## Zr2GaC in P63/mmc
rev-vdW-DF2 results
formation enthalpy: -0.81 eV/atom

## Cd2Pt in Cmcm, no. 63
rSCAN results
remark: doubtful: it includes the strain energy of another functional's geometry
formation enthalpy: -0.26 eV/atom

## AuCs4HCl2 in P2/m, no. 10
r²SCAN+D3(BJ)-ATM results
formation enthalpy: -1.27 eV/atom

## ZnBe3RbPAs2 in Pmm2, no. 25
HSE results
formation enthalpy: -0.34 eV/atom

## GaIr2Y2 in Immm, no. 71
vdW-DF3-opt1 results
formation enthalpy: -0.90 eV/atom

## GaSc4YN6 in P-3m1, no. 164
SCAN results
remark: doubtful: it includes the strain energy of another functional's geometry
formation enthalpy: -1.78 eV/atom

## Sc2As in P4/nmm
HSE results
formation enthalpy: -1.11 eV/atom

## Ti5W in Cmmm
PET-OMat-S (machine-learned potential) results
formation enthalpy: 0.04 eV/atom

## Al3NiCo2 in P4/mmm, no. 123
GGA-PBEsol results
formation enthalpy: -0.63 eV/atom

## IrBiS in P213
r²SCAN+D3(BJ) results
formation enthalpy: -0.41 eV/atom

## In3CuY in I4mm, no. 107
WC results
formation enthalpy: -0.25 eV/atom

## Sn2La2Te in R-3m, no. 166
HSE results
formation enthalpy: -1.09 eV/atom

## ZnRbCsSe in F-43m, no. 216
PET-OMat-S (machine-learned potential) results
formation enthalpy: -0.55 eV/atom

## Co5Fe4 in I4/mmm, no. 139
HSE results
remark: doubtful: it relaxed to a cell whose proportions differ from the given one's by over 8%
formation enthalpy: -0.17 eV/atom

## V2TaTiGe2 in P4mm, no. 99
PET-OMAD-S (machine-learned potential) results
formation enthalpy: -0.54 eV/atom

## W2Sr3O9 in R-3m, no. 166
GGA-PBEsol results
formation enthalpy: -2.75 eV/atom

## In2HgZnF10 in P-1, no. 2
LDA results
remark: doubtful: it includes the strain energy of another functional's geometry
formation enthalpy: -2.34 eV/atom

## Zn2Hg2CdSe5 in R3m, no. 160
r²SCAN+D3(BJ) results
formation enthalpy: -0.54 eV/atom

## Sc2CuLiS4 in I-42m, no. 121
r²SCAN results
formation enthalpy: -1.60 eV/atom

## ScGa2N3 in Imm2
RPA@r²SCAN results
formation enthalpy: -0.92 eV/atom

## Sn2Al3RhY3 in P-62m, no. 189
MACE-MPA-0 (machine-learned potential) results
formation enthalpy: -0.76 eV/atom

## Cu3Ca2Si in R-3m, no. 166
r²SCAN results
formation enthalpy: -0.21 eV/atom

## In6TiZrSc4 in I4/mmm, no. 139
r²SCAN results
formation enthalpy: -0.49 eV/atom

## MgTi2Rh3 in P4/mmm
GGA-PBEsol results
formation enthalpy: -0.76 eV/atom

## AuBaF5 in P-1, no. 2
GGA-PBEsol results
formation enthalpy: -2.27 eV/atom

## ZnPtHfMg in F-43m, no. 216
r²SCAN results
formation enthalpy: -0.68 eV/atom

## half-Heusler BiRhZr
GGA-PBEsol results
formation enthalpy: -0.75 eV/atom

## Na6O2S in P-31m, no. 162
r²SCAN results
formation enthalpy: -1.26 eV/atom

## ZnHf4C2P in P-6m2, no. 187
HSE results
formation enthalpy: -0.91 eV/atom

## Sc4N3 in Pm-3m, no. 221
LAK results
formation enthalpy: -1.73 eV/atom

## Y3O4I in P4/mmm, no. 123
MACE-MPA-0 (machine-learned potential) results
formation enthalpy: -3.28 eV/atom

## Ga2In2AsSb3 in P-4m2, no. 115
rev-vdW-DF2 results
remark: doubtful: the cell isn't fully relaxed
formation enthalpy: -0.12 eV/atom